Q: What does r2SCAN give for the (111) surface of TaRuPd2 (P4/mmm) (ending in TaRuPd2 over TaRuPd2)?
A: The mean in-plane tensile surface stress is 2.0 N/m.

Task: estimate the HSE06 result for N on Te's site next to N on Te's site in ZnTe (F-43m).
Answer: association energy (energy released on pairing) for Fermi level in the middle of the gap -0.66 eV and association energy (energy released on pairing) for Fermi level at the conduction band minimum -0.66 eV

Q: What does r2SCAN+rVV10 give for yellow TlI(1 1 1) (outermost layer Tl, subsurface I, from the bulk band edges)?
A: The conduction band minimum below the vacuum level is 3.24 eV.
Experiment gives TlI (Cmcm) an electron affinity of 3 eV (p-type).

Task: estimate the r2SCAN result for neutral Vac_Mg in YMgIn (#189) (Mg-rich regime).
Answer: defect formation energy 1.55 eV

Q: What does r2SCAN give for GdAl2(1 0 0) (#227) (outermost layer a half-occupied layer of Al, subsurface Gd)?
A: The mean in-plane tensile surface stress is 1.6 N/m.

Task: estimate the r2SCAN with HSE06 band edges result for S on Sb's site in alpha-AgSbS2 (C2/c) (in the growth that favours it most).
Answer: energy of formation for net charge +1 with the electron chemical potential at the VBM 0.30 eV, energy of formation for net charge 0 with the electron chemical potential at the VBM 1.08 eV and energy of formation for net charge -1 with the electron chemical potential at the VBM 1.93 eV

Q: What does HSE06 give for AgBS2(1 0 3) (#122) (outermost layer a half-occupied layer of S, subsurface Ag, from the bulk band edges)?
A: The ionisation energy is 6.45 eV.

Q: What does r2SCAN with HSE06 band edges give for H_i in chalcopyrite BeSiP2?
A: The (+1/−1) transition level above the valence band is 1.34 eV and the (+1/−1) transition level below the conduction band is 0.54 eV.

Task: estimate the r2SCAN result for the (F_i + F_i) complex in zinc-blende SiGe (alloy in an ordered configuration) (remark: F_i–F_i(0) can rearrange into a lower defect; F_i(+1) can rearrange into a lower defect; F_i can rearrange into a lower defect).
Answer: association energy (energy released on pairing) for F_i^-1 + F_i^+1 ⇌ (F_i-F_i)^0 1.19 eV

Task: estimate the r2SCAN result for Y3Ag2Al3(0 1 0) (#63) (outermost layer 2 Y, subsurface 2 Al).
Answer: work function Φ 3.22 eV

Task: estimate the HSE06 result for Ge4Sb2Te7(0001) (#166) (outermost layer Te, subsurface Sb, from the bulk band edges).
Answer: ionisation energy 4.49 eV

Task: estimate the r2SCAN+rVV10 result for beta′-As2Te3(0 0 1) (#11) (outermost layer 8 Te, subsurface As, from the bulk band edges).
Answer: conduction band minimum below the vacuum level 4.39 eV

Q: What does r2SCAN+rVV10 give for the (010) surface of MgSnAsP (Cc) (ending in Mg over SnAsP)?
A: The empty surface state depth below E_C is 0.26 eV and the mean in-plane tensile surface stress is 0.6 N/m.

Q: What does r2SCAN give for SrPt2Ge2(1 0 0) (#129) (outermost layer SrPt2Ge2, subsurface SrPt2Ge2)?
A: The surface energy is 0.90 J/m^2.

Q: What does HSE06 give for Vac_Hf in HfZrO4 (#7) (alloy in an ordered configuration) (remark: v_Hf can rearrange into a lower defect)?
A: The (−2/−4) transition level above the valence band is 1.91 eV and the (−2/−4) transition level below the conduction band is 3.67 eV.

Task: estimate the r2SCAN result for neutral Vac_Ge in SmCoGe (#62) (Ge-rich regime).
Answer: defect formation energy (no ionic relaxation) 3.69 eV and change in net magnetisation with 4f moments omitted 0.2 μB

Task: estimate the HSE06 result for As on Si's site in BaSi4O9 (P321) (site 1a at 0 0 0).
Answer: (+1/−1) transition level above the valence band 3.88 eV and (+1/−1) transition level below the conduction band 2.57 eV

Q: What does HSE06 give for diffusion of the F_O-Vac_O complex in tetragonal SnO (+1 charge state)?
A: The migration barrier in the (0 0 1) plane is 1.50 eV and the highest saddle-point energy for solute jumps is 1.50 eV.

Task: estimate the r2SCAN+rVV10 with HSE06 band edges result for Vac_Bi in Rb3Ac2BiS6 (#12) (at the allowed chemical potentials that minimize its formation energy).
Answer: energy of formation for net charge +3 with the electron chemical potential at the VBM 1.34 eV, energy of formation for net charge +2 with the electron chemical potential at the VBM 2.04 eV, energy of formation for net charge +1 with the electron chemical potential at the VBM 2.45 eV, energy of formation for net charge 0 with the electron chemical potential at the VBM 3.89 eV, energy of formation for net charge -1 with the electron chemical potential at the VBM 4.83 eV and energy of formation for net charge -2 with the electron chemical potential at the VBM 5.71 eV

Task: estimate the r2SCAN with HSE06 band edges result for P_N in AlN (#136) (remark: further charges may be stable).
Answer: unpaired-spin count for q = +4 0.00, unpaired-spin count for q = +3 1, unpaired-spin count for q = +1 1 and unpaired-spin count for q = 0 0.00

Task: estimate the r2SCAN with HSE06 band edges result for Vac_O in SrGa12O19 (#194) (site multiplicity 6, Wyckoff letter h, frac. coords 0.82 0.64 0.25) (remark: further charges may be stable; By its imaginary polar vibration the perfect crystal would distort at 0 K, and these numbers are for the undistorted form).
Answer: (+2/+1) double donor level above the valence band 2.37 eV, (+2/+1) double donor level below the conduction band 1.61 eV, (+1/0) donor level above the valence band 2.95 eV and donor ionization energy (+1/0) 1.03 eV

Task: estimate the r2SCAN result for the (O_P + Cd_Ga) complex in 3C-GaP.
Answer: lowest energy found at a separation of 4.52 Å relative to the nearest-neighbor pair (charge state 0) 0.85 eV

Task: estimate the HSE06 result for the (N_Se + In_Zn) complex in zinc-blende ZnSe (#216).
Answer: association energy (energy released on pairing) for In_Zn^+1 + N_Se^-1 ⇌ (In_Zn-N_Se)^0 0.67 eV

Q: What does r2SCAN give for WB4(10-11) (#194) (outermost layer B, subsurface 2 B)?
A: The outward displacement of the outermost B atoms relative to the slab centre is -0.51 angstrom.

Task: estimate the HSE06 result for the (W_Hf + Lu_Hf) complex in baddeleyite-type HfO2.
Answer: association energy (energy released on pairing) for Lu_Hf^-1 + W_Hf^+2 ⇌ (Lu_Hf-W_Hf)^+1 0.59 eV, association energy (energy released on pairing) for Lu_Hf^-1 + W_Hf^+1 ⇌ (Lu_Hf-W_Hf)^0 0.33 eV, association energy (energy released on pairing) for Lu_Hf^-1 + W_Hf^0 ⇌ (Lu_Hf-W_Hf)^-1 0.09 eV and association energy (energy released on pairing) for Lu_Hf^-1 + W_Hf^-1 ⇌ (Lu_Hf-W_Hf)^-2 -0.26 eV

Task: estimate the HSE06 result for the (W_In + Sn_In) complex in InGaZnO4 (#10) (alloy in an ordered configuration) (remark: at or just beyond a band edge in HSE06).
Answer: (+2/+1) double donor level above the valence band 2.99 eV and (+2/+1) double donor level below the conduction band 0.00 eV

Q: What does r2SCAN+rVV10 with HSE06 band edges give for interstitial Se in AgIn5Se8 (P-42m) (in the growth that favours it most) (remark: further charges may be stable)?
A: The defect formation energy E^f for a mid-gap Fermi level is 1.32 eV.

Q: What does HSE06 give for Mg on Ac's site in Cs2Ac2ZrSe6 (C2/m)?
A: The (+3/+1) transition level above the valence band is 0.44 eV, the (+3/+1) transition level below the conduction band is 2.24 eV, the (+1/−1) transition level above the valence band is 0.98 eV and the (+1/−1) transition level below the conduction band is 1.70 eV.

Q: What does HSE06 give for Au on Si's site next to interstitial C in diamond cubic Si (Fd-3m) (remark: Au_Si–C_i(-1) can rearrange into a lower defect; Au_Si–C_i can rearrange into a lower defect)?
A: The association energy (energy released on pairing) for Au_Si^-1 + C_i^0 ⇌ (Au_Si-C_i)^-1 is 1.59 eV.

Task: estimate the r2SCAN+rVV10 with HSE06 band edges result for Se_S in AuPS4 (#2) (2i site at (0.33, 0.97, 0.83), under the growth conditions most favorable for the defect).
Answer: defect formation energy E^f for a mid-gap Fermi level 0.05 eV

Task: estimate the r2SCAN with HSE06 band edges result for Cl_O in MgSe2O5 (#60) (Wyck. 4c, x/a = 0, y/b = 0.43, z/c = 0.25) (remark: further charges may be stable).
Answer: (+1/0) donor level above the valence band 2.47 eV, donor ionization energy (+1/0) 1.93 eV, acceptor ionization energy (0/−1) 2.56 eV and (0/−1) acceptor level below the conduction band 1.84 eV

Task: estimate the r2SCAN+rVV10 result for a neutral Sb vacancy in BiSb3S6 (P21/m) (site 2e at 0.97 0.25 0.69, Sb-rich).
Answer: defect formation energy (no ionic relaxation) 3.63 eV